beta-trisilicon tetranitride, Sn atom occupying a Si lattice site (SnSi), neutral defects at 1e20 cm⁻³
functional: PBEsol (partly with r2SCAN force constants) + T-matrix and Boltzmann transport
remark: the same calculation in r2SCAN missed its lab check; may not be converged in the phonon mesh; this method makes the pure crystal's conductivity far too high
lattice thermal conductivity perpendicular to the c axis at room temperature: 45.4 W/m·K
lattice contribution to the thermal conductivity in the c direction at room temperature: 83.3 W/m·K

amorphous mixed oxide of indium, gallium and zinc in the atomic proportions 2:1:2, H atom (neighbours Zn at 1.63 Å (which has 3 O), Ga at 1.78 Å (5 O); nearest O at 2.55 and 2.57 Å) at interstitial H (charge -1; as H on metal; nearest metals Zn at 1.6 Å, Ga at 1.8 Å, In at 3.0 Å, Zn at 3.5 Å and In at 3.5 Å)
functional: HSE06 on r2SCAN geometries
remark: such values missed their lab check, which had only other elements; a learned potential made the glass; usually not the lowest form at this charge; includes a lasting rearrangement of the glass
quadrupolar coupling C_Q(²H): 0.075 MHz
asymmetry η$_{Q}$ of the quadrupole coupling tensor: 0.22

adsorbed SiF$_{4}$ on CH$_{3}$-terminated amorphous SiO$_{2}$, with 4.1 CH$_{3}$ per nm² bonded to surface Si, undissociated, 0.69 molecules/nm²
functional: ωB97M-V//r2SCAN+rVV10
remark: not checked against measurements; one small patch, and a learned potential made the glass
adsorption energy E$_{ads}$ (negative = exothermic): -0.41 eV

stepped H-terminated 4H-SiC(0001) surface with bilayer-high steps, reaction NH2(g) + H* → NH3(g) (abstraction by a radical) at a surface C atom at a step's edge, 2.62 nm² supercell
functional: r2SCAN+rVV10
TS distance between the N and H atoms that become bonded: 1.36 Å
d(C–H) at the TS (bond cleaved): 1.27 Å
lower-bound estimate of the transition structure's imaginary frequency: 1300 cm-1